Simulation summary

triclinic LiInSnTe₃Se in P1 | PBEsol (remark: doubtful) | ε(0) 14.2
monoclinic BaZrSi₂O₇ in C2 | r²SCAN+D3(BJ) | ε(0) 13.6
rhombohedral La₂OSeF₂ in R3̄m | PBEsol | ε(0) 16.3
monoclinic ZnC₄H₄O₄ in C2 | PBEsol | ε(0) 3.9
monoclinic Mg₃Zn₂S₂SeTe₂ in Cm | PBEsol (remark: doubtful) | ε(0) 9.1
monoclinic indium aluminum gallium nitride (InAl₃Ga₂N₆) in Cm | PBEsol | ε(0) 10.1
tetragonal copper scandium aluminum selenide (Cu₂ScAlSe₄) in I4̄2m, +0.5% biaxial strain parallel to (001) | r²SCAN | ε(0) 10.0
RbLaO2 in P63/mmc, on the lattice of KLaO2 | PBEsol | ε(0) 16.0
CsRbCdZnF6 in F-43m | GAM | ε(0) 9.2
orthorhombic Cd₂Be₂S₃Se in Amm2 | r²SCAN | ε(0) 9.2
monoclinic CsKLi₂ZrSe₄ in P2, [100] axis strained uniaxially by -2% | PBEsol | ε(0) 11.2
rhombohedral magnesium zinc indium oxide (MgZn₂In₂O₆) in R3m, +1% biaxial strain parallel to (112̄0) | r²SCAN | ε(0) 12.2
orthorhombic barium indate in Ima2, +2% biaxial strain parallel to (001) | r²SCAN (remark: doubtful) | ε(0) 15.6
orthorhombic lutetium tungsten nitride (LuWN₃) in Ama2 | r²SCAN | ε(0) 20.2
monoclinic cesium rubidium gallium fluoride (Cs₂RbGaF₆) in C2/m | r²SCAN | ε(0) 7.7
monoclinic magnesium zinc sulfide (MgZn₃S₄) in Pm | r²SCAN+D3(BJ)-ATM | ε(0) 7.8
trigonal yttrium scandium indium nitride (YSc₂In₃N₆) in P3̄m1 | PBEsol (remark: doubtful) | ε(0) 46.7
Y2VAsO8 in I-4m2 | PBEsol | ε(0) 10.7
cubic Cs₃TeO₄F in P4̄3m, -1.5% biaxial strain parallel to (111) | PBEsol | ε(0) 7.9
CsNaCdSnS4 in I-4 | PBEsol | ε(0) 9.2
cubic KPN₂ in Fd3̄m | PBEsol | ε(0) 16.6
rhombohedral SiBiTe₃ in R3̄ | r²SCAN+D3(BJ)-ATM (remark: doubtful) | ε(0) 24.7
rhombohedral LaGaO3 in R-3c, +3.6% uniaxial strain along [1-100] | PBEsol | ε(0) 36.4; vs measured: unstrained LaGaO3 (distorted perovskite, Pnma): static permittivity 25
orthorhombic magnesium platinum oxide (Mg₂PtO₄) in Cmmm | PBEsol | ε(0) 8.6